First-principles data

C30H22Fe2N4O4 (space group P-1)
functional: r2SCAN+rVV10
electron effective mass: 10.00 m_e

CaWON$_{2}$ (space group P1)
functional: r2SCAN meta-GGA
electron effective mass: 2.00 m_e